LiCa2AuP2 (space group P-6m2)
functional: r2SCAN+rVV10
net magnetic moment: 0.00 μB/atom